Relaxed structures from a DFT study of interstitial Ga at the 30° Shockley partial in Si (Fd-3m)

They can include metastable forms and reference structures, such as a clean host or a free molecule. Learned potentials proposed many of the starting structures, and made any amorphous part.

The defect in the dipole's cell (GaSi576, net moment 1 μB), relaxed in r2SCAN:
577
Lattice="20.5541 -18.8822 0.9265 19.5229 18.8822 -0.7957 0 0 15.3992" pbc="T T T"
Si 11.991 9.028 -0.315
Si 27.564 9.821 -0.267
Si 16.497 5.887 -0.15
Si 25.378 6.669 -0.179
Si 25.359 9.018 -0.186
Si 14.231 9.808 -0.2
Si 14.258 12.176 -0.178
Si 16.548 3.531 -0.084
Si 23.221 3.529 -0.072
Si 23.168 5.881 -0.126
Si 18.722 6.666 -0.123
Si 18.705 9.023 -0.138
Si 20.928 9.805 -0.135
Si 20.938 12.162 -0.106
Si 16.501 12.95 -0.115
Si 23.157 12.948 -0.133
Si 23.193 15.304 -0.066
Si 21.013 2.74 -0.046
Si 16.561 15.309 -0.04
Si 18.802 16.105 -0.017
Si 12.378 -0.413 0.142
Si 18.912 -0.399 0.083
Si 14.549 0.388 0.07
Si 21.116 0.386 0.063
Si 12.421 -2.78 0.267
Si 25.755 -2.747 0.258
Si 28.089 -6.659 0.408
Si 10.287 -6.038 0.435
Si 10.283 -3.729 0.437
Si 30.326 -5.838 0.511
Si 30.328 -3.445 0.451
Si 8.047 -6.729 0.554
Si 5.877 -2.774 0.671
Si 32.601 -2.726 0.833
Si 5.952 -0.393 0.849
Si 3.788 0.41 0.94
Si 39.551 -0.409 1.067
Si 37.36 0.397 1.119
Si 4.064 2.764 1.163
Si 6.333 3.53 1.244
Si 32.857 -0.396 1.332
Si 6.377 5.894 1.321
Si 33.12 3.598 1.426
Si 33.131 5.94 1.476
Si 8.626 6.648 1.521
Si 30.913 2.862 1.648
Si 28.693 6.715 1.608
Si 28.685 9.054 1.63
Si 10.876 9.839 1.584
Si 9.185 -0.626 1.718
Si 10.948 2.693 1.682
Si 13.134 5.878 1.683
Si 26.499 5.892 1.734
Si 15.355 9.028 1.738
Si 24.25 9.798 1.748
Si 13.172 3.515 1.764
Si 26.536 3.538 1.788
Si 19.838 5.879 1.811
Si 15.365 6.667 1.76
Si 22.055 6.663 1.799
Si 22.035 9.016 1.786
Si 17.588 9.807 1.784
Si 24.252 12.147 1.774
Si 17.607 12.167 1.813
Si 19.836 12.952 1.829
Si 28.843 -0.383 1.941
Si 24.461 0.39 1.95
Si 17.676 2.742 1.864
Si 24.339 2.742 1.855
Si 19.892 3.525 1.868
Si 19.888 15.309 1.901
Si 22.113 16.106 1.883
Si 15.594 -0.402 2.043
Si 22.26 -0.402 1.984
Si 11.244 0.366 2.039
Si 17.799 0.39 2.005
Si 17.966 -16.117 2.093
Si 20.191 -15.32 2.078
Si 20.176 -3.537 2.116
Si 15.724 -2.755 2.13
Si 22.393 -2.754 2.123
Si 20.239 -12.963 2.15
Si 15.82 -12.162 2.202
Si 22.469 -12.178 2.168
Si 15.82 -9.812 2.229
Si 22.486 -9.818 2.199
Si 18.036 -9.028 2.193
Si 24.72 -9.04 2.247
Si 18.014 -6.675 2.181
Si 24.709 -6.677 2.227
Si 13.569 -5.908 2.243
Si 20.231 -5.892 2.173
Si 13.526 -3.554 2.193
Si 26.903 -3.526 2.223
Si 11.385 -9.069 2.347
Si 26.942 -5.89 2.306
Si 9.169 -2.886 2.328
Si 29.13 -2.708 2.309
Si 29.2 -9.852 2.405
Si 11.374 -6.73 2.371
Si 30.908 0.6 2.366
Si 31.451 -6.661 2.469
Si 6.94 -5.957 2.498
Si 6.96 -3.619 2.545
Si 33.7 -5.908 2.666
Si 33.749 -3.542 2.744
Si 7.255 0.364 2.698
Si 36.017 -2.778 2.82
Si 2.719 -0.407 2.858
Si 0.53 0.399 2.91
Si 36.303 -0.425 3.044
Si 34.145 0.389 3.175
Si 7.477 2.705 3.152
Si 34.201 2.769 3.31
Si 32.026 6.71 3.421
Si 9.747 3.432 3.538
Si 29.777 3.701 3.548
Si 9.752 5.824 3.48
Si 29.787 6.013 3.536
Si 11.991 9.028 3.536
Si 11.987 6.647 3.581
Si 27.577 9.812 3.581
Si 14.315 2.735 3.73
Si 27.638 2.764 3.716
Si 16.491 5.882 3.701
Si 23.176 5.881 3.722
Si 18.717 6.664 3.727
Si 25.386 6.673 3.667
Si 18.704 9.022 3.711
Si 25.364 9.023 3.661
Si 14.23 9.811 3.652
Si 20.928 9.806 3.714
Si 14.253 12.18 3.677
Si 20.944 12.164 3.742
Si 16.496 12.951 3.741
Si 23.166 12.951 3.715
Si 27.697 0.399 3.838
Si 21.018 2.741 3.803
Si 16.54 3.525 3.769
Si 23.225 3.528 3.777
Si 16.552 15.31 3.819
Si 23.215 15.308 3.779
Si 18.791 16.105 3.84
Si 18.947 -0.398 3.923
Si 25.523 -0.401 3.914
Si 21.148 0.388 3.903
Si 21.277 -16.116 3.995
Si 16.887 -15.313 4.043
Si 23.519 -15.321 4.021
Si 19.054 -2.751 4.031
Si 12.225 -0.43 4.048
Si 14.437 0.385 3.951
Si 16.917 -12.957 4.11
Si 23.576 -12.962 4.096
Si 19.137 -12.172 4.084
Si 19.145 -9.815 4.115
Si 21.369 -9.033 4.12
Si 21.35 -6.677 4.106
Si 16.901 -5.894 4.107
Si 23.576 -5.898 4.136
Si 16.846 -3.541 4.055
Si 23.523 -3.542 4.07
Si 12.414 -2.776 4.124
Si 25.743 -2.748 4.11
Si 25.818 -12.188 4.163
Si 12.506 -9.839 4.242
Si 25.843 -9.82 4.186
Si 14.711 -9.032 4.163
Si 14.691 -6.683 4.156
Si 28.084 -9.04 4.303
Si 28.091 -6.661 4.257
Si 10.243 -5.917 4.292
Si 10.224 -3.556 4.3
Si 30.343 -3.453 4.296
Si 8.043 -6.725 4.405
Si 30.331 -5.843 4.356
Si 5.918 -2.793 4.513
Si 6.131 -0.431 4.637
Si 32.628 -2.738 4.664
Si 3.924 0.391 4.745
Si 30.927 0.61 4.805
Si 39.504 -0.41 4.957
Si 37.315 0.395 5.022
Si 4.084 2.755 5.002
Si 32.988 -0.409 5.054
Si 6.347 3.519 5.078
Si 6.385 5.888 5.162
Si 33.132 3.614 5.256
Si 33.139 5.951 5.324
Si 30.928 2.877 5.385
Si 8.63 6.646 5.366
Si 10.874 9.84 5.433
Si 10.921 2.679 5.547
Si 13.124 5.867 5.536
Si 28.69 6.722 5.496
Si 28.684 9.058 5.498
Si 13.157 3.5 5.619
Si 26.53 3.547 5.638
Si 26.493 5.899 5.589
Si 15.358 6.659 5.61
Si 22.057 6.663 5.645
Si 15.354 9.022 5.586
Si 22.034 9.015 5.634
Si 17.588 9.803 5.633
Si 24.249 9.798 5.596
Si 24.248 12.146 5.627
Si 28.963 -0.365 5.709
Si 17.679 2.744 5.711
Si 24.334 2.744 5.711
Si 19.894 3.527 5.716
Si 19.84 5.881 5.658
Si 17.611 12.162 5.66
Si 19.84 12.95 5.676
Si 19.896 15.308 5.744
Si 22.124 16.107 5.724
Si 15.627 -0.402 5.849
Si 17.821 0.391 5.828
Si 24.435 0.391 5.831
Si 20.185 -15.318 5.934
Si 22.24 -0.403 5.856
Si 17.958 -16.116 5.953
Si 20.236 -12.96 6.003
Si 15.826 -12.155 6.049
Si 22.466 -12.174 6.021
Si 22.486 -9.814 6.049
Si 18.038 -9.026 6.045
Si 18.013 -6.673 6.035
Si 20.23 -5.891 6.025
Si 13.532 -3.558 6.042
Si 20.173 -3.537 5.969
Si 15.729 -2.756 5.972
Si 22.389 -2.755 5.975
Si 11.089 0.347 5.989
Si 15.822 -9.806 6.079
Si 24.72 -9.034 6.098
Si 24.713 -6.671 6.076
Si 13.574 -5.91 6.085
Si 26.913 -3.513 6.069
Si 29.149 -2.695 6.143
Si 11.386 -9.07 6.171
Si 11.378 -6.734 6.171
Si 26.948 -5.881 6.152
Si 29.201 -9.854 6.254
Si 31.445 -6.659 6.322
Si 9.143 -2.875 6.306
Si 6.935 -5.96 6.354
Si 6.943 -3.623 6.425
Si 33.692 -5.903 6.522
Si 33.735 -3.535 6.604
Si 35.998 -2.769 6.677
Si 2.781 -0.406 6.658
Si 0.589 0.398 6.724
Si 7.091 0.393 6.651
Si 36.173 -0.406 6.931
Si 9.141 -0.623 6.962
Si 33.974 0.417 7.047
Si 7.448 2.723 7.022
Si 34.164 2.78 7.163
Si 9.744 5.829 7.333
Si 32.026 6.718 7.27
Si 9.732 3.441 7.394
Si 29.835 3.57 7.373
Si 29.821 5.922 7.381
Si 11.982 6.648 7.432
Si 11.991 9.028 7.385
Si 27.565 9.821 7.431
Si 25.376 6.674 7.518
Si 25.358 9.021 7.511
Si 14.231 9.808 7.499
Si 14.258 12.175 7.521
Si 27.818 0.421 7.632
Si 14.328 2.735 7.577
Si 27.651 2.768 7.553
Si 16.547 3.531 7.617
Si 23.218 3.531 7.628
Si 16.497 5.887 7.55
Si 23.168 5.883 7.572
Si 18.722 6.666 7.577
Si 18.705 9.022 7.561
Si 20.928 9.805 7.564
Si 20.939 12.162 7.594
Si 23.158 12.948 7.567
Si 16.501 12.95 7.585
Si 23.194 15.304 7.634
Si 25.613 -0.396 7.734
Si 21.012 2.74 7.654
Si 16.561 15.309 7.659
Si 18.803 16.105 7.683
Si 21.292 -16.116 7.838
Si 12.377 -0.413 7.842
Si 18.91 -0.399 7.783
Si 14.548 0.388 7.77
Si 21.114 0.387 7.762
Si 16.865 -15.317 7.896
Si 23.531 -15.323 7.862
Si 23.581 -12.964 7.94
Si 19.132 -12.173 7.937
Si 16.839 -3.538 7.907
Si 23.529 -3.536 7.917
Si 19.047 -2.751 7.882
Si 16.91 -12.959 7.961
Si 25.824 -12.193 8.007
Si 19.145 -9.816 7.965
Si 25.845 -9.824 8.033
Si 14.706 -9.033 8.015
Si 21.369 -9.032 7.971
Si 14.682 -6.683 8.009
Si 21.354 -6.675 7.956
Si 16.892 -5.892 7.959
Si 23.58 -5.893 7.985
Si 12.421 -2.78 7.967
Si 25.753 -2.745 7.956
Si 12.492 -9.818 8.093
Si 28.087 -6.66 8.107
Si 10.287 -6.038 8.134
Si 10.283 -3.729 8.136
Si 30.326 -3.446 8.15
Si 28.083 -9.041 8.152
Si 30.322 -5.837 8.209
Si 8.047 -6.729 8.253
Si 5.878 -2.774 8.37
Si 32.6 -2.725 8.526
Si 5.954 -0.393 8.549
Si 3.791 0.409 8.64
Si 39.556 -0.41 8.769
Si 37.366 0.396 8.821
Si 4.066 2.764 8.862
Si 6.333 3.53 8.944
Si 32.84 -0.386 8.967
Si 6.376 5.894 9.021
Si 33.117 3.61 9.125
Si 33.134 5.948 9.175
Si 8.625 6.648 9.22
Si 30.904 2.894 9.327
Si 28.694 6.72 9.308
Si 28.685 9.057 9.331
Si 10.874 9.84 9.283
Si 9.185 -0.626 9.417
Si 10.948 2.693 9.382
Si 13.134 5.878 9.382
Si 26.497 5.902 9.431
Si 15.355 9.029 9.438
Si 24.251 9.799 9.447
Si 13.172 3.515 9.464
Si 26.538 3.552 9.48
Si 19.839 5.88 9.51
Si 15.365 6.667 9.46
Si 22.056 6.664 9.498
Si 22.035 9.016 9.486
Si 17.588 9.807 9.483
Si 24.253 12.148 9.473
Si 17.607 12.166 9.512
Si 19.837 12.951 9.528
Si 28.82 -0.378 9.624
Si 24.467 0.392 9.644
Si 17.676 2.743 9.564
Si 24.343 2.746 9.551
Si 19.893 3.526 9.569
Si 19.889 15.308 9.6
Si 22.114 16.106 9.582
Si 15.595 -0.401 9.744
Si 22.264 -0.4 9.68
Si 11.244 0.366 9.739
Si 17.799 0.39 9.706
Si 17.968 -16.116 9.792
Si 20.192 -15.319 9.777
Si 20.177 -3.535 9.816
Si 15.724 -2.755 9.831
Si 22.394 -2.752 9.822
Si 20.24 -12.962 9.85
Si 15.822 -12.157 9.901
Si 22.47 -12.178 9.868
Si 15.822 -9.808 9.928
Si 22.486 -9.818 9.898
Si 18.038 -9.026 9.893
Si 24.719 -9.039 9.947
Si 18.015 -6.673 9.881
Si 24.708 -6.677 9.926
Si 13.569 -5.907 9.943
Si 20.232 -5.89 9.873
Si 13.526 -3.554 9.894
Si 26.9 -3.524 9.923
Si 30.891 0.621 9.85
Si 11.385 -9.066 10.047
Si 26.94 -5.888 10.005
Si 9.169 -2.886 10.028
Si 29.126 -2.702 10.006
Si 29.199 -9.852 10.105
Si 11.374 -6.728 10.071
Si 31.448 -6.659 10.169
Si 6.941 -5.957 10.197
Si 6.961 -3.619 10.245
Si 33.698 -5.908 10.364
Si 33.743 -3.544 10.437
Si 7.256 0.364 10.398
Si 36.012 -2.776 10.517
Si 2.721 -0.408 10.558
Si 0.533 0.399 10.61
Si 36.285 -0.421 10.735
Si 34.12 0.388 10.83
Si 7.477 2.705 10.852
Si 34.2 2.766 11.002
Si 32.026 6.713 11.12
Si 9.747 3.432 11.238
Si 29.781 3.709 11.226
Si 9.751 5.824 11.179
Si 29.787 6.019 11.239
Si 11.991 9.029 11.235
Si 11.986 6.648 11.28
Si 27.577 9.813 11.282
Si 14.315 2.735 11.43
Si 27.639 2.777 11.404
Si 16.492 5.883 11.401
Si 23.177 5.883 11.42
Si 18.718 6.664 11.427
Si 25.387 6.675 11.367
Si 18.704 9.022 11.41
Si 25.365 9.024 11.361
Si 14.229 9.813 11.351
Si 20.928 9.806 11.414
Si 14.252 12.182 11.376
Si 20.944 12.163 11.442
Si 23.167 12.95 11.415
Si 16.495 12.951 11.44
Si 27.688 0.417 11.518
Si 21.022 2.742 11.502
Si 16.54 3.525 11.468
Si 23.23 3.53 11.475
Si 16.55 15.31 11.515
Si 23.215 15.307 11.479
Si 18.789 16.105 11.538
Si 18.951 -0.396 11.622
Si 25.52 -0.398 11.611
Si 21.154 0.39 11.602
Si 21.279 -16.116 11.694
Si 16.886 -15.314 11.739
Si 23.52 -15.321 11.72
Si 19.055 -2.75 11.73
Si 12.225 -0.43 11.748
Si 14.437 0.385 11.651
Si 16.917 -12.958 11.808
Si 23.576 -12.962 11.796
Si 19.137 -12.172 11.784
Si 19.145 -9.815 11.814
Si 21.369 -9.033 11.82
Si 21.35 -6.676 11.806
Si 16.902 -5.893 11.807
Si 23.576 -5.896 11.836
Si 16.848 -3.54 11.755
Si 23.524 -3.539 11.769
Si 12.415 -2.776 11.824
Si 25.744 -2.742 11.811
Si 25.818 -12.187 11.863
Si 12.507 -9.837 11.943
Si 25.843 -9.819 11.885
Si 14.712 -9.031 11.864
Si 14.692 -6.682 11.856
Si 28.083 -9.039 12.002
Si 28.09 -6.659 11.956
Si 10.243 -5.916 11.992
Si 10.224 -3.555 12
Si 30.336 -3.453 11.993
Si 8.043 -6.724 12.106
Si 30.328 -5.842 12.057
Si 5.918 -2.793 12.213
Si 6.132 -0.431 12.337
Si 30.919 0.592 12.274
Si 32.622 -2.742 12.359
Si 3.925 0.391 12.445
Si 32.97 -0.412 12.724
Si 39.499 -0.409 12.652
Si 37.308 0.396 12.711
Si 4.084 2.755 12.702
Si 6.346 3.519 12.777
Si 6.385 5.888 12.862
Si 33.135 3.601 12.951
Si 33.136 5.942 13.021
Si 30.934 2.846 13.06
Si 8.63 6.646 13.066
Si 10.874 9.841 13.134
Si 10.921 2.679 13.247
Si 13.125 5.868 13.235
Si 28.689 6.724 13.195
Si 28.685 9.06 13.2
Si 13.156 3.5 13.318
Si 26.535 3.548 13.335
Si 26.494 5.899 13.29
Si 15.359 6.66 13.31
Si 22.058 6.663 13.345
Si 15.354 9.023 13.286
Si 22.035 9.015 13.334
Si 17.588 9.803 13.332
Si 24.25 9.796 13.297
Si 24.248 12.144 13.328
Si 28.98 -0.363 13.377
Si 17.681 2.744 13.41
Si 24.339 2.746 13.41
Si 19.896 3.527 13.415
Si 19.841 5.881 13.357
Si 17.611 12.162 13.359
Si 19.84 12.95 13.375
Si 19.895 15.308 13.443
Si 22.123 16.107 13.423
Si 15.629 -0.402 13.549
Si 17.824 0.392 13.527
Si 24.44 0.393 13.533
Si 17.959 -16.117 13.649
Si 20.186 -15.318 13.632
Si 22.245 -0.402 13.556
Si 20.236 -12.961 13.703
Si 15.823 -12.16 13.748
Si 22.466 -12.173 13.721
Si 22.487 -9.813 13.749
Si 18.037 -9.027 13.744
Si 18.013 -6.674 13.735
Si 20.23 -5.892 13.725
Si 13.533 -3.557 13.742
Si 20.175 -3.537 13.668
Si 15.73 -2.756 13.672
Si 22.391 -2.754 13.676
Si 11.088 0.347 13.688
Si 15.821 -9.81 13.779
Si 24.722 -9.032 13.798
Si 24.716 -6.668 13.776
Si 13.575 -5.91 13.785
Si 26.919 -3.506 13.768
Si 29.157 -2.688 13.847
Si 11.386 -9.07 13.871
Si 11.378 -6.733 13.871
Si 26.952 -5.876 13.853
Si 29.201 -9.853 13.954
Si 31.445 -6.659 14.022
Si 9.143 -2.875 14.006
Si 6.934 -5.96 14.054
Si 6.942 -3.623 14.125
Si 33.691 -5.901 14.223
Si 33.733 -3.532 14.303
Si 35.998 -2.773 14.375
Si 2.777 -0.406 14.356
Si 0.585 0.398 14.421
Si 7.091 0.393 14.351
Si 36.175 -0.412 14.621
Si 9.141 -0.623 14.662
Si 7.448 2.724 14.722
Si 33.964 0.412 14.757
Si 34.164 2.775 14.864
Ga 30.991 0.716 14.989
Si 9.744 5.83 15.033
Si 32.028 6.713 14.968
Si 9.732 3.441 15.094
Si 29.828 3.558 15.077
Si 29.821 5.924 15.079
Si 11.983 6.648 15.131
Si 27.817 0.407 15.329
Si 14.329 2.735 15.276
Si 27.643 2.759 15.255
Si 25.603 -0.401 15.441
Si 21.29 -16.116 15.537
Si 16.869 -15.32 15.593
Si 23.53 -15.323 15.561
Si 23.581 -12.964 15.639
Si 19.131 -12.175 15.636
Si 16.84 -3.539 15.606
Si 23.53 -3.537 15.618
Si 19.048 -2.752 15.582
Si 16.909 -12.962 15.66
Si 25.824 -12.193 15.707
Si 19.145 -9.817 15.664
Si 25.846 -9.823 15.733
Si 14.706 -9.035 15.714
Si 21.369 -9.033 15.671
Si 14.681 -6.685 15.709
Si 21.354 -6.675 15.655
Si 16.892 -5.893 15.658
Si 23.581 -5.894 15.685
Si 12.492 -9.822 15.792
Si 28.084 -9.04 15.851
